BaSrC2O6 (space group Pm); HSE06+BSE; E_b (lowest direct exciton) 2.491 eV; n at 589 nm including e–h interaction 1.739
Rb2CdF4 (space group I4/mmm, #139); HSE06+BSE; E_b (lowest direct exciton) 1.540 eV; lowest bright exciton energy 5.402 eV; n at 589 nm including e–h interaction 1.557
MgVO2 (space group C2/m, #12), uniaxially strained by +2% along [100]; HSE06+BSE; E_b (lowest direct exciton) 2.836 eV
HfV2O4 (space group Imma, #74); HSE06+BSE; E_b (lowest direct exciton) 1.026 eV
Li3MoO3F3 (space group R3, #146), (0001) in-plane biaxial strain of +2%, no out-of-plane cell relaxation; HSE06+BSE; E_b (lowest direct exciton) 3.043 eV; lowest bright exciton energy 4.020 eV; n at 589 nm including e–h interaction 1.785
Y6WO12 (space group R-3, #148), +2.4% [0001] uniaxial strain, lateral dimensions fixed; HSE06+BSE; E_b (lowest direct exciton) 1.196 eV; lowest bright exciton energy 4.110 eV; n at 589 nm including e–h interaction 2.150
zinc-blende BeO, at 4 GPa; HSE06+BSE; E_b (lowest direct exciton) 0.638 eV; lowest bright exciton energy 9.032 eV; n at 589 nm including e–h interaction 1.818 [experiment: BeO (P63mc) at ambient pressure: refractive index = 1.718 (powder, fired at 1700 C); BeO (wurtzite, P63mc) at ambient pressure: exciton binding energy = 175 meV]
AgSnGaF6 (space group P312), on the lattice of NaSnGaF6; HSE06+BSE; E_b (lowest direct exciton) 1.647 eV; n at 589 nm including e–h interaction 1.894